We ran r²SCAN on an O atom (bonded to 3 In; 3.06 Å from the defect) at interstitial H (charge -1; as a hydroxyl; nearest metals Ga at 2.3 Å, In at 2.6 Å, In at 2.8 Å, Ga at 3.0 Å and In at 3.3 Å) in amorphous oxide of In and Ga in the atomic ratio 3:1 (remark: not checked against measurements; a learned potential made the glass; the structure isn't a minimum in HSE06; it may ionize in a larger cell; metals trap two of the electrons, and in HSE06 such forms are almost never as stable as charge +1; includes a lasting rearrangement of the glass; without the cell's charged background, about 0.2 eV higher per unit of positive charge; with the core hole its sign may differ) and found that its initial-state O 1s core-level binding energy shift relative to the O average in the defect-free film is -0.19 eV and its O 1s binding energy shift in the initial-state approximation, relative to the same atom without the defect is 0.10 eV.
We ran r²SCAN on an O atom (bonded to 2 In and 1 Zn; 2.75 Å from the defect) at interstitial H (charge -1; as H on metal; nearest metals Zn at 1.7 Å, In at 1.8 Å, In at 2.8 Å, In at 2.8 Å and Ga at 3.4 Å) in In-Ga-Zn oxide (amorphous, 3:1:2 metal atomic ratio) (remark: not checked against measurements; a learned potential made the glass; usually not the lowest form at this charge; without the cell's charged background, about 0.2 eV higher per unit of positive charge; with the core hole its sign may differ) and found that its initial-state O 1s core-level binding energy shift relative to the O average in the defect-free film is -0.79 eV and its O 1s binding energy shift in the initial-state approximation, relative to the same atom without the defect is -0.29 eV.
When an O atom (bonded to 2 Ga and 1 Zn; 3.92 Å from the defect) at an O vacancy (charge +2; the missing O was bonded to 3 Ga; nearest metals Ga at 2.2 Å, Ga at 2.5 Å, Ga at 2.6 Å, Ga at 3.1 Å and Zn at 3.1 Å) in amorphous oxide of Ga and Zn in the atomic ratio 5:1 is calculated with r²SCAN (remark: not checked against measurements; a learned potential made the glass; without the cell's charged background, about 0.2 eV higher per unit of positive charge; with the core hole its sign may differ), the initial-state O 1s core-level binding energy shift relative to the O average in the defect-free film is -0.46 eV and the O 1s binding energy shift in the initial-state approximation, relative to the same atom without the defect is -0.03 eV.
When an O atom (bonded to 2 In and 2 Zn; 2.85 Å from the defect) (the lower in shift of 2 such) at an O vacancy with one H 2.4 Å away (charge -1; as H on metal; the missing O was bonded to 1 In and 2 Zn; the metals nearest to the vacant site are Zn at 1.5 Å, Zn at 1.6 Å, In at 2.4 Å, Zn at 2.8 Å and Zn at 2.9 Å) in In-Ga-Zn oxide (amorphous, 5:1:6 metal atomic ratio) is calculated with r²SCAN (remark: not checked against measurements; a learned potential made the glass; it may ionize in a larger cell; metals trap two of the electrons, and in HSE06 such forms are almost never as stable as charge +1; without the cell's charged background, about 0.2 eV higher per unit of positive charge; with the core hole its sign may differ), the initial-state O 1s core-level binding energy shift relative to the O average in the defect-free film is -0.17 eV and the O 1s binding energy shift in the initial-state approximation, relative to the same atom without the defect is 0.03 eV.
We ran r²SCAN on an O atom (bonded to 2 In and 1 Ga; 2.65 Å from the defect) at interstitial H (charge +1; as a hydroxyl; nearest metals Ga at 2.3 Å, In at 2.5 Å, In at 2.5 Å, Ga at 2.6 Å and Ga at 2.8 Å) in In-Ga-Zn oxide (amorphous, 1:4:1 metal atomic ratio) (remark: not checked against measurements; a learned potential made the glass; without the cell's charged background, about 0.2 eV higher per unit of positive charge; with the core hole its sign may differ) and found that its initial-state O 1s core-level binding energy shift relative to the O average in the defect-free film is -0.37 eV and its O 1s binding energy shift in the initial-state approximation, relative to the same atom without the defect is 0.17 eV.
When an O atom (bonded to 2 Ga and 1 Zn; 2.83 Å from the defect) at an O vacancy holding two H (charge +2; as one H on metal and a hydroxyl; the missing O was bonded to 1 In, 1 Ga and 2 Zn; nearest metals Ga at 1.9 Å, Zn at 2.0 Å, In at 2.6 Å, Ga at 3.3 Å and Zn at 3.5 Å) in amorphous In-Ga-Zn oxide (In:Ga:Zn = 1:1:4) is calculated with r²SCAN (remark: not checked against measurements; a learned potential made the glass; the structure isn't a minimum in HSE06; without the cell's charged background, about 0.2 eV higher per unit of positive charge; with the core hole its sign may differ), the initial-state O 1s core-level binding energy shift relative to the O average in the defect-free film is 0.00 eV and the O 1s binding energy shift in the initial-state approximation, relative to the same atom without the defect is 0.18 eV.
When an O atom (bonded to 2 In, 1 Ga and 1 Zn; 3.33 Å from the defect) at an O vacancy (charge 0; the missing O was bonded to 2 Ga and 1 Zn; nearest metals Ga at 1.5 Å, Ga at 1.7 Å, Zn at 2.1 Å, Ga at 3.2 Å and In at 3.5 Å) in amorphous In-Ga-Zn oxide (In:Ga:Zn = 10:1:1) is calculated with r²SCAN (remark: not checked against measurements; a learned potential made the glass; it may ionize in a larger cell; with the core hole its sign may differ), the initial-state O 1s core-level binding energy shift relative to the O average in the defect-free film is -0.15 eV and the O 1s binding energy shift in the initial-state approximation, relative to the same atom without the defect is -0.09 eV.
When an O atom (bonded to 2 In and 2 Zn; 2.72 Å from the defect) at an O vacancy holding one H (charge -1; as H on metal; the missing O was bonded to 4 In; nearest metals In at 2.0 Å, In at 2.2 Å, In at 2.3 Å, In at 2.6 Å and Zn at 3.5 Å) in amorphous In-Zn oxide (In:Zn = 2:1) is calculated with r²SCAN (remark: not checked against measurements; a learned potential made the glass; it may ionize in a larger cell; metals trap two of the electrons, and in HSE06 such forms are almost never as stable as charge +1; without the cell's charged background, about 0.2 eV higher per unit of positive charge; with the core hole its sign may differ), the initial-state O 1s core-level binding energy shift relative to the O average in the defect-free film is -0.17 eV and the O 1s binding energy shift in the initial-state approximation, relative to the same atom without the defect is 0.04 eV.
When an O atom (bonded to 1 In and 2 Ga; 2.86 Å from the defect) at an O vacancy with one H 2.8 Å away (charge -1; as H on metal; the missing O was bonded to 3 Ga; the metals nearest to the vacant site are Ga at 1.5 Å, Ga at 1.7 Å, Ga at 2.2 Å, Ga at 3.2 Å and Ga at 3.3 Å) in amorphous oxide of In and Ga in the atomic ratio 1:5 is calculated with r²SCAN (remark: not checked against measurements; a learned potential made the glass; metals trap two of the electrons, and in HSE06 such forms are almost never as stable as charge +1; without the cell's charged background, about 0.2 eV higher per unit of positive charge; with the core hole its sign may differ), the initial-state O 1s core-level binding energy shift relative to the O average in the defect-free film is 0.11 eV and the O 1s binding energy shift in the initial-state approximation, relative to the same atom without the defect is -0.04 eV.
When an O atom (bonded to 3 In and 1 Ga; 3.14 Å from the defect) at interstitial H (charge -1; as a hydroxyl; nearest metals Ga at 2.4 Å, Zn at 2.6 Å, In at 2.8 Å, Ga at 3.0 Å and Ga at 3.1 Å) in amorphous In-Ga-Zn oxide (In:Ga:Zn = 2:3:1) is calculated with r²SCAN (remark: not checked against measurements; a learned potential made the glass; metals trap two of the electrons, and in HSE06 such forms are almost never as stable as charge +1; includes a lasting rearrangement of the glass; without the cell's charged background, about 0.2 eV higher per unit of positive charge; with the core hole its sign may differ), the initial-state O 1s core-level binding energy shift relative to the O average in the defect-free film is -0.23 eV and the O 1s binding energy shift in the initial-state approximation, relative to the same atom without the defect is 0.12 eV.
When an O atom (bonded to 2 In and 2 Zn; 3.67 Å from the defect) at an O vacancy holding two H (charge +2; as one H on metal and a hydroxyl; the missing O was bonded to 3 In and 1 Zn; nearest metals Zn at 1.7 Å, In at 2.0 Å, In at 2.6 Å, In at 3.0 Å and In at 3.6 Å) in amorphous oxide of In and Zn in the atomic ratio 1:3 is calculated with r²SCAN (remark: not checked against measurements; a learned potential made the glass; without the cell's charged background, about 0.2 eV higher per unit of positive charge; with the core hole its sign may differ), the initial-state O 1s core-level binding energy shift relative to the O average in the defect-free film is -0.13 eV and the O 1s binding energy shift in the initial-state approximation, relative to the same atom without the defect is -0.12 eV.
We ran r²SCAN on an O atom (bonded to 1 In, 1 Ga and 2 Zn; 2.76 Å from the defect) at two interstitial H from a split H2 (charge 0; as one H on metal and a hydroxyl; the metals nearest to either H are Zn at 1.6 Å, Zn at 2.5 Å, In at 2.6 Å, In at 2.6 Å and In at 2.8 Å) in In-Ga-Zn oxide (amorphous, 1:1:2 metal atomic ratio) (remark: not checked against measurements; a learned potential made the glass; with the core hole its sign may differ) and found that its initial-state O 1s core-level binding energy shift relative to the O average in the defect-free film is 0.33 eV and its O 1s binding energy shift in the initial-state approximation, relative to the same atom without the defect is -0.29 eV.